Simulation summary

At the r²SCAN+rVV10 level, the etch step (*Ge)2(*GeH)GeH + HCl(g) → (*Ge)(*GeH)GeHCl + *GeH (HCl breaking the Ge-Ge back bond) on Ge(100)-(2×1), with one H on each dimer atom (1.28 nm² cell) (remark: its k-points omit Γ, so the gap may be too wide) shows a highest occupied level of the slab relative to the vacuum level before reaction of -4.93 eV and a pre-reaction lowest unoccupied energy level of the slab with respect to vacuum of -3.54 eV.
At the r²SCAN+rVV10 level, the etch step (*O)2Si(CH3)2 + HF(g) + NH3(g) → (*O)SiF(CH3)2 + *OH + NH3(g) (HF breaking the Si-O back bond, with NH3 as the proton's relay) on amorphous SiO2 with 4.1 × 10¹⁴ Si-CH3 groups/cm² (site: Si, initial bonds: O 1.64 Å, O 1.65 Å, C 1.84 Å, C 1.85 Å, bond broken: 1.64 Å, cell area: 1.45 nm²) (remark: may include the release of crowding strain; one patch of a glass that a learned potential made; one site of one small amorphous model) shows a vacuum-aligned highest occupied level of the product slab, free of gaseous products of -7.40 eV, a slab LUMO energy vs. vacuum after reaction, with any gas-phase product removed of -0.97 eV and a change in outward dipole moment per cell after the reaction step and removal of any gaseous product, relative to the surface before the step of 0.15 e Å.
According to r²SCAN+rVV10, the etch step (*N)2SiF2 + HF(g) + NH3(g) → (*N)SiF3 + *NH + NH3(g) (HF breaking the Si-N back bond, with NH3 as the proton's relay; once the site has reacted with 1 HF) on a-Si3N4 surface at coverages of 4.3 nm⁻² for NH2 and 4.3 nm⁻² for NH (site: Si, initial bonds: F 1.59 Å, F 1.61 Å, N 1.73 Å, N 1.75 Å, bond broken: 1.75 Å, cell area: 1.16 nm²) (remark: its edge-sharing tetrahedra may be unusually reactive; one patch of a glass that a learned potential made; one site of one small amorphous model; the surface is metastable, as it has a lower form) has a vacuum-aligned highest occupied level of the product slab, free of gaseous products of -5.15 eV, a slab LUMO energy vs. vacuum after reaction, with any gas-phase product removed of -1.07 eV and a change in outward dipole moment per cell after the reaction step and removal of any gaseous product, relative to the surface before the step of -0.13 e Å.
At the r²SCAN+rVV10 level, the clean (100) surface of MnO (periodic surface cell, 1.35 nm² in area) shows a valence band maximum of the slab relative to vacuum of -3.93 eV and a lowest unoccupied state of the slab, referenced to the vacuum level of -2.21 eV.
At the r²SCAN+rVV10 level, the etch step (*Si)2(*SiF)Si• + Br2(g) → (*Si)2(*SiF)SiBr + Br(g) (the dangling bond taking Br from Br2) on Si(100)-(2×1), with one F on each dimer atom (1.18 nm² cell) (remark: its k-points omit Γ, so the gap may be too wide) shows a highest occupied level of the slab relative to the vacuum level before reaction of -6.46 eV and a pre-reaction lowest unoccupied energy level of the slab with respect to vacuum of -5.38 eV.
At the HSE06//r²SCAN+rVV10 level, Cl-substituted hydroxylated α-Al2O3(0001), initially 15.3 bridging OH per nm², with 15.3 per nm² of them replaced by Cl (periodic surface cell, 1.37 nm² in area) (remark: a rebuilt layer, which a real surface needn't reach) shows a valence band maximum of the slab relative to vacuum of -8.42 eV and a lowest unoccupied state of the slab, referenced to the vacuum level of -2.65 eV.
According to r²SCAN+rVV10, the etch step (*Ge)(*GeH)(*Si)Si(OH) + HF(g) + HF(g) → (*Ge)(*Si)SiF(OH) + *GeH2 + HF(g) (HF breaking the Si-Ge dimer bond, with a second HF as the proton's relay) on Si0.5Ge0.5(100) fully covered by OH–Si–Ge–H dimers, with the adsorbates on alternating sides of the row (silicon atom with starting bonds of 1.66 Å to oxygen, 2.36 Å to silicon and 2.40 and 2.46 Å to germanium, losing the 2.46 Å bond, 1.22 nm² simulation cell) (remark: its k-points omit Γ, so the gap may be too wide; one random arrangement of the alloy) has a highest occupied level of the slab relative to the vacuum level before reaction of -4.73 eV, a pre-reaction lowest unoccupied energy level of the slab with respect to vacuum of -3.24 eV, a vacuum-aligned highest occupied level of the product slab, free of gaseous products of -4.70 eV and a slab LUMO energy vs. vacuum after reaction, with any gas-phase product removed of -3.16 eV.
At the r²SCAN+rVV10 level, initially bare monoclinic ZrO2(-111), after adsorbing 1.5 HCl per nm² (1.33 nm² cell) shows a valence band maximum of the slab relative to vacuum of -6.99 eV and a lowest unoccupied state of the slab, referenced to the vacuum level of -2.90 eV.